DFT-PBEsol predicts that ZnAgCd2Ba (space group No. 42) has a lattice constant a of 6.423 Å, a lattice constant b of 6.434 Å, a lattice constant c of 11.89 Å, a density of 7.238 g/cm³, a mean distance to the nearest neighbour of 2.854 Å and a mean distance from Ba to its 16 nearest neighbours of 3.608 Å.
DFT-PBEsol predicts that RhCoNb10 (space group No. 12) has a lattice constant a of 9.076 Å, a lattice constant b of 6.476 Å, a lattice constant c of 7.110 Å, a density of 9.145 g/cm³, a mean distance to the nearest neighbour of 2.727 Å and a β of the conventional cell of 108.6 °.